compound & symmetry & case & method & remark & result \\
\hline
beta-Si$_{3}$N$_{4}$ & - & interstitial Fe atom (Fe$_{i}$), net spin 4 μB at charge +2 and 3 μB at charge +1 & DD-r2SCAN & - & transition level ε(+2/+1) measured from the VBM 2.09 eV; transition level ε(+2/+1) measured down from the CBM 4.87 eV \\
Lu2Ni12P7 & P-6 & r2SCAN structure & LAK & - & ρλ along the a axis at constant λ 60.9 ×10⁻¹⁶ Ω m²; c-axis ρ₀λ figure of merit in the constant-mean-free-path approximation 13.6 ×10⁻¹⁶ Ω m²; ρ×λ figure of merit (constant mean free path, from the isotropic average of the conductivity tensor) 28.1 ×10⁻¹⁶ Ω m² \\
clean silicon (001) 2×1 surface under an equibiaxial in-plane strain of −1.5% & - & reaction PH3(g) → PH2* + H* (dissociative adsorption) at the two atoms of one dimer (bare Si and bare Si), 2.29 nm² cell & transition-state theory on RPBE//r2SCAN+rVV10 & r2SCAN+rVV10 missed its lab check on barriers & base-10 logarithm of the rate constant (s⁻¹) at 1000 °C, with the adsorbed state as the initial state 10.2 \\
amorphous InGaZnO$_{4}$ & - & In atom (bonded to 6 O at 2.07 to 2.35 Å), defect-free, quenched sample 7 & DFT-r2SCAN & such values missed their lab check, which had only other elements; a learned potential made the glass & QCC C_Q for In-115 -270 MHz; asymmetry parameter of the nuclear quadrupole interaction 0.66 \\
m-HfO$_{2}$ & - & interstitial Li atom (Li$_{i}$), charge 0, spin 1/2, about C1 symmetry, nucleus: Hf with 7 O at 2.05 to 2.26 Å, 5.62 Å from the atom with the most spin & r2SCAN on HSE06 geometries & this charge is never the stable one & N↑ − N↓ in the atom's Voronoi cell 0.012 electrons \\
single In_Ir defect on a site 0.7 Å under the stepped (211) surface of Ir & - & In relaxes off the site & RPBE on rescaled rev-vdW-DF2 geometries & the same calculation in rev-vdW-DF2 missed its lab check on pure metals & formation energy of substitutional In at the Ir site relative to InH$_{3}$(g) − 3/2 H$_{2}$(g) and Ir(s) -2.90 eV; solute segregation energy (zero at the corresponding site 4.6 Å deep, negative where this site is more stable) -2.09 eV \\
amorphous SiO2 with 4.1 OH per nm² & - & reaction O-H* + Ru(chd)(CO)3 → O-Ru(CO)3(chd·H)* (Ru(chd)(CO)3 = tricarbonyl(1,3-cyclohexadiene)ruthenium) at a full inhibitor layer of trimethoxy(propyl)silane (bound by Si(nPr)(OMe)3 + H* → SiC5H13O2* + CH4O; 2.8 per nm²), less one molecule per cell,, 1.45 nm² cell & rev-vdW-DF2//r2SCAN+rVV10 & not checked against measurements; one patch of a glass that a learned potential made; the slab has a lower form & saddle-point energy relative to the isolated reactants 1.16 eV; energy barrier with respect to the adsorbed state 1.82 eV; inhibitor-induced shift in transition-state energy (inhibited minus uninhibited surface, each at its best site) 1.20 eV; E(adsorbed products) − E(separated reactants) 0.89 eV \\
NH$_{3}$-assisted hydrolysis of the Si–N bond in the silicon nitride cluster model Si(NH$_{2}$)$_{2}$(OH)-NHSiH$_{3}$ in aqueous solution & - & 3 further explicit waters, etchant at 1 mol/L, associative path & ωB97M-V/SMD//B3LYP-D4 & this method missed its lab check & free energy of the adduct INT4 relative to the isolated reactants at 25 °C 16.4 kJ/mol; Gibbs free energy of the fifth transition state (Si–N bond cleavage) relative to the separated reactants at 25 °C 18.3 kJ/mol; product-complex free energy at 25 °C, referenced to the free reactants -28.1 kJ/mol \\
TiS & P-6m2 & r2SCAN structure & DFT-HSE06 & - & ρλ along the a axis at constant λ 95.6 ×10⁻¹⁶ Ω m²; c-axis ρ₀λ figure of merit in the constant-mean-free-path approximation 112 ×10⁻¹⁶ Ω m²; ρ×λ figure of merit (constant mean free path, from the isotropic average of the conductivity tensor) 100 ×10⁻¹⁶ Ω m² \\
adsorbate-free W(110) & - & surface W atom (bonded to 10 W, and to O and C of the adsorbate; level with the adsorbate-free surface's top heavy atom; one of 3 alike) beside the adsorbed product of the step Mo(CO)6 → Mo(CO)5* + CO*, coverage 0.88 per nm² & r2SCAN on r2SCAN+rVV10 geometries & the product may have lower forms & Bader charge on W in the ground state 0.40 e; Bader charge on W in the core-hole state, including the charge of the hole -0.17 e; peak-to-peak variation of the initial-state tungsten 4f7/2 shift among like atoms 0.16 eV \\
free pair of neutral argon and iodine atoms & - & lowest electronic state found, spin-unrestricted & scalar-relativistic Hartree-Fock & unlike r2SCAN's & difference between the numbers of majority- and minority-spin electrons at 0.25 Å 3; difference between the numbers of majority- and minority-spin electrons at 0.4 Å 3; difference between the numbers of majority- and minority-spin electrons at 0.45 Å 3 \\
SiF2 adsorbed on bare Ge(100), with buckled dimers (p(2×2)) & - & coverage 0.78 per nm², intact & r2SCAN+rVV10 & this method missed its lab check & binding energy to the surface (negative if bound) -2.03 eV \\
process *cyclo-C5H5 → *CHCHCHCHCH on the Ru(0001) facet & - & - & optB88-vdW//rev-vdW-DF2 & not checked against measurements & reaction energy at infinite separation of the adsorbed species 0.02 eV \\
clean cobalt (0001) surface & - & reaction [C4H9S]* + Hf(NMe2)4 → NMe2* + [C4H9S]Hf(NMe2)3 (Hf(NMe2)4 = tetrakis(dimethylamido)hafnium) at a full inhibitor layer of butanethiol (bound by BuSH → C4H9S* + ½ H2; 6.1 per nm²), less one molecule per cell,, 1.47 nm² cell & optB88-vdW//r2SCAN+rVV10 & not checked against measurements; an inhibitor lifts off the surface, over an unknown barrier; from a constrained structure, not a true saddle & saddle-point energy relative to the isolated reactants 3.12 eV; energy barrier with respect to the adsorbed state 3.93 eV \\
reaction Al(dmap)(CH3)2* → Al(CH3)2* + dmap* on Al/Ni-terminated NiAl(110) & - & dmap: 1-dimethylamino-2-propoxide & harmonic transition-state theory on r2SCAN+rVV10//rev-vdW-DF2 & the same calculation in rev-vdW-DF2 missed its lab check on barriers; DFT didn't follow the whole path & log10(k$_{f}$/s⁻¹) at 200 °C 0.9; log10(k$_{f}$/s⁻¹) at 300 °C 3.2; log10(k$_{f}$/s⁻¹) at 400 °C 4.8; 300 °C reverse rate constant per site at unit coverages, log10(k/s⁻¹) 4.4; common logarithm of the reaction probability per molecule striking the surface from the gas at 300 °C -2.2 \\
4H-SiC & P6$_{3}$mc & defect pair of F at the C position and a Si monovacancy (F$_{C}$–V$_{Si}$), 4H polytype, charge 0, spin 1/2, on the hexagonal site of C and the quasi-cubic site of Si, about C1 symmetry, nucleus: Si with 4 C at 1.83 to 1.90 Å, 1.83 Å from the atom with the most spin, the 3rd highest in isotropic coupling's size of 3 such & DFT-HSE06 & the isotropic part lacks core polarization & ²⁹Si principal hyperfine coupling constant (smallest in magnitude) 26.0 MHz; ²⁹Si principal hyperfine coupling constant (intermediate in magnitude) 28.9 MHz; ²⁹Si HF tensor principal value A$_{ii}$ (largest in magnitude) 31.0 MHz \\
SiH$_{2}$Cl$_{2}$ on the Co/Si-terminated (100) surface of CoSi & - & - & detailed balance with unit sticking on RPBE//rev-vdW-DF2 & the same calculation in rev-vdW-DF2 missed its lab check on binding energies; some starts fell apart, so it may be short-lived & log10(k$_{des}$/s⁻¹) at 200 °C 9.8; log10(k$_{des}$/s⁻¹) at 300 °C 11.0; log10(k$_{des}$/s⁻¹) at 400 °C 11.8 \\
C54 TiSi2(001) / about 10 Å of melt-quenched TiN / C54 TiSi2(001) junction & - & mean of 3 small samples, listed from the bottom up, close-packed rows parallel, with a the shortest axis and c the longest & DFT-r2SCAN & this method missed its lab check; a learned potential made the glass; the parted faces rebuild & relaxed work of separation at the weakest rigid cut 2.21 J m⁻² \\
Rh_3/NH-TiN(111) (full NH layer on the next N sites) & - & lowest flat-lying form & r2SCAN+rVV10 & an idealized termination & min. d(Rh–Rh), intracluster 2.45 Å; d$_{min}$ to surface N 1.96 Å; net atomic charge summed over the cluster, Bader method 0.40 e; sum of the Hirshfeld spin moments of the cluster atoms 1.0 μ_B; energy to detach the cluster from the support with its shape held frozen (positive if bound) 3.48 eV \\
Zr & P6$_{3}$/mmc & interstitial hydrogen atom at an I₂-type stacking fault on (0001) & DFT-r2SCAN & not checked against measurements & segregation energy at the lowest-energy site in the fault (negative = bound) -0.211 eV \\
loss of Cl⁻ from WH$_{2}$Cl$_{2}$ on gas-phase electron attachment to leave neutral WH$_{2}$Cl & - & - & ωB97M-V//ωB97X-D3(BJ) & not checked against measurements & thermochemical threshold at 0 K 0.88 eV \\
fourth transition state in the aqueous cleavage of the Si-N bond of SiF3-N(SiH3)2 (a cluster model of silicon nitride) by water (helped by H2PO4⁻) & - & 3 further explicit waters, etchant at 1 mol/L, associative path; at this point: H transfer & ωB97M-V/SMD//B3LYP-D4 & - & Si(central)–N(leaving) Wiberg index 0.59; q$_{IAO}$(central Si) 1.97 e; IAO charge on the leaving N -1.21 e \\
ZnO(10$\bar{1}$0) (wurtzite, clean surface) & - & C atom (in C2H6N; bonded to 3 H and N; one of 2 alike) of the adsorbed product of the step SiMe3(NMe2) → SiMe3* + NMe2*, coverage 0.75 per nm² & PBEsol ΔSCF on r2SCAN+rVV10 geometries & not checked against measurements; the product may have lower forms & ΔBE(C 1s) vs. C bonded to 3 H and 1 N in Me3SiNMe2(g) -1.11 eV \\
ZrHfO$_{4}$ & Pc & Y at the Hf position (Y$_{Hf}$), net spin 1 μB at charge 0 and 0 μB at charge -1 & HISS & the same atoms are lower as another defect; the host also self-traps holes; from an extrapolated curve; such barriers missed their lab check, and real ones can be far lower & classical hole-capture energy barrier from the crossing of the configuration-coordinate curves, initial charge -1 0.01 eV; E$_{b}$ (Marcus), hole capture, q = -1 0.02 eV \\
free pair of neutral zinc and rhenium atoms & - & lowest electronic state found, classical scattering by the repulsive part of the potential, by centre-of-mass energy & scalar-relativistic r2SCAN & not checked against measurements & cross section for momentum transfer at an energy of 100 eV 4.40 Å²; cross section for momentum transfer at an energy of 300 eV 2.82 Å²; cross section for momentum transfer at an energy of 1000 eV 1.62 Å²; cross section for momentum transfer at an energy of 3000 eV 0.916 Å² \\
neutral aqueous hydrolysis of Ge(SiH$_{3}$)$_{2}$(OH)–SiH$_{3}$ (a cluster mimicking SiGe) at the Ge–Si bond & - & 3 further explicit waters, in pure water, direct path with no adduct & ωB97M-V/C-PCM//B3LYP-D4 & this method missed its lab check & ΔG(separated reactants → reactant complex) at 25 °C 14.0 kJ/mol; Gibbs energy of activation Δ‡G at 25 °C referenced to the separated reactants (Ge–O bond making, Ge–Si bond breaking, hydrogen transfer) 170.7 kJ/mol; product-complex free energy at 25 °C, referenced to the free reactants 2.4 kJ/mol \\
free pair of neutral molybdenum and ruthenium atoms & - & lowest electronic state found, relative to the separate atoms & scalar-relativistic MP2 & not checked against measurements; less sure, as one determinant describes the pair poorly & energy relative to the separated atoms at R = 1.1 Å 104.7 eV; energy relative to the separated atoms at R = 2 Å -1.730 eV \\
Cu & Fm$\bar{3}$m & kink in the close-packed A ledge with a square microfacet on the (111) surface plane, unreconstructed, from the vicinal (659) surface with kinks 8.8 Å apart and terraces 8.3 Å wide & DFT-PBEsol & the same calculation in r2SCAN+rVV10 missed its lab check & formation energy per kink 141 meV; mean thermal kink spacing x$_{0}$ (independent-kink estimate, 25 °C) 30 nm; mean thermal kink spacing x$_{0}$ (independent-kink estimate, 200 °C) 4.2 nm; mean thermal kink spacing x$_{0}$ (independent-kink estimate, 400 °C) 1.7 nm \\
an interstitial O2 molecule in amorphous In-Ga-Zn oxide (In:Ga:Zn = 3:1:1) & - & at a site beside a void where it rests at charge 0 as a triplet O2 molecule, with O bonded to no metal, and O bonded to no metal, Fermi level at the conduction band minimum, against O2 gas & HISS & a learned potential made the glass; not checked against measurements, and a related check on crystals missed; without dispersion; one site in one model; includes a lasting rearrangement of the glass & charged-state formation energy (q = 0) 0.66 eV; charged-state formation energy (q = -1) -0.06 eV \\
Si0.5Ge0.5(100)-(2×1), with one F on each dimer atom & - & etch step (*Ge)(*Si)SiF2 + HF(g) → (*Si)SiF3 + *GeH (HF breaking the Si-Ge back bond; once the site has reacted with 1 F2), at a site where one Si atom starts bonded to F at 1.59, F at 1.59, Si at 2.34, Ge at 2.38 Å, 1.22 nm² cell & r2SCAN+rVV10 & this method missed its lab check on barriers; one random arrangement of the alloy & reaction barrier with respect to the adsorbed reactant 1.41 eV; ΔE$_{TS}$ (relative to the separated reactants) 0.88 eV; reverse activation energy 1.99 eV \\
reaction ScCl3* + Al* → ScCl2* + AlCl* on Al/Sc-terminated Al3Sc(111) precovered with 16.4 Al per nm² & - & 1.16 nm² cell & harmonic transition-state theory on rev-vdW-DF2 & this method missed its lab check on clean surfaces' barriers; the surface itself rearranges; the layer rearranges into a lower form than its reference; an adsorbed state may be short-lived; may be too fast, as any rise to the separated fragments isn't counted & log10 of the forward rate constant in site⁻¹ s⁻¹ at 200 °C and unit coverages 5.6; log10 of the forward rate constant in site⁻¹ s⁻¹ at 300 °C and unit coverages 6.9; log10 of the forward rate constant in site⁻¹ s⁻¹ at 400 °C and unit coverages 7.8 \\
dissociation of adsorbed COH into adsorbed CO and H on Rh(111) & - & - & RPBE//rev-vdW-DF2 & not checked against measurements & reaction energy at infinite separation of the adsorbed species -0.72 eV \\